- ZrGe2SiO8 (Cmmm), (100) slab, 9.3 Å thin film: r²SCAN conduction band minimum below the vacuum level 5.68 eV
- Sr2TiFeO6 (Fm-3m), calcium-on-strontium substitution (CaSr), 1 out of 8: r²SCAN unit-cell parameter a 7.727 angstrom, ⟨d⟩ from the doped site to its 12 NNs 2.709 angstrom, relative change in volume per atom -0.592 %
- Ga2TeSe (P3m1), isolated sheet, 1 monolayer: LDA (remark: doubtful) IP 5.55 eV
- stishovite (silicon(IV) oxide) (P42/mnm), (100) slab, 19.0 Å thin film: HSE06@PBE conduction band minimum below the vacuum level 3.37 eV [experiment: SiO2 (phase not stated): electron affinity = 0.9 eV]
- α-caesium chloride, (110) slab, 14.4 Å thin film: GGA-PBEsol conduction band minimum below the vacuum level 0.95 eV
- TiSSe (P63mc), isolated sheet, 1 monolayer: PBE+D3(BJ) IP 6.15 eV
- AgCrTe2 (P-3m1), (11-20) slab, 6.3 Å thin film: AM05 DOS within ~0.2 eV of EF 0.286 states/eV per atom, spin polarisation of the electronic states near the Fermi level 77.52 %, largest local magnetic moment (spin contribution) 3.290 Bohr magnetons
- In5As2Sb3 (R3m), (11-20) surface, 4.5 Å film: GGA-PBEsol conduction band minimum below the vacuum level 3.73 eV
- NbWS4, tantalum-on-niobium substitution (TaNb) in a sheet, 1 out of 6: GGA-PBE work function 5.93 eV
- SnPbGe2Se4 (Pm): rVV10 mean bond length at the Sn site for 3-fold coordination 2.867 angstrom, mean bond length at the Pb site for 3-fold coordination 2.957 angstrom
- C14 Laves phase KAu2 (P63/mmc), (10-10) surface, 15.0 Å film: GGA-PBE E_surf 0.32 J m⁻²
- anti-K2NiF4-type Ca4P2O, (100) slab, 4.5 Å thin film: PBE+D3(BJ) calculated E_gap 1.31 eV
- YTaO4 (yttrium orthotantalate) (I-4m2), (100) slab, 4.0 Å thin film: GGA-PBEsol IP 7.05 eV
- Hf2SiGeO8 (P-4m2): GGA-PBE calculated E_gap 4.51 eV
- AlP, (110) film, about 10 Å thick, with As for the outermost P: GGA-PBE IP 5.53 eV
- ThNi2P2 (P4/nmm), (100) surface, 10.2 Å film: optB86b-vdW DOS within ~0.2 eV of EF 0.542 states/eV per atom
- 1T-stannic selenide (P-3m1), isolated sheet, 1 monolayer: PBE+D3(BJ) IP 5.96 eV
- Bi3SbTe6 (Pm), sheet, 1 layer: PBE+D3 (remark: doubtful) conduction band minimum below the vacuum level 3.70 eV
- Te (tellurium) (C2): GGA-PBE unit-cell parameter a 7.829 angstrom, b lattice parameter 4.521 angstrom, c-axis lattice parameter 5.954 angstrom, density 6.033 g/cm3, mean NN distance 2.889 angstrom, mean bond length at the Te site for 2-fold coordination 2.889 angstrom [experiment: Te (hcp): density = 6240 kg/m³, or 6.24 g/cm³]
- Li2TaSbO6 (R-3), (11-20) slab, 5.2 Å thin film: r²SCAN IP 6.93 eV
- Ti7WC4 (R3m), neutral native carbon interstitial (C_i), 24-atom simulation cell, with respect to the elemental phases: GGA-PBEsol formation energy E_f -2.10 eV
- TlBiS2 (thallium bismuth disulfide) (R-3m): PBE0@PBE calculated E_gap 1.06 eV [experiment: band gap = 0.4 eV]
- Pt2Bi3 (P63/mmc): r²SCAN DOS within ~0.4 eV of EF 0.475 states/eV per atom
- wurtzite ZnS (P63mc), (10-10) surface, 6.5 Å film: GGA-PBE (remark: doubtful: it includes the strain energy of another functional's geometry) E_surf 0.35 J m⁻²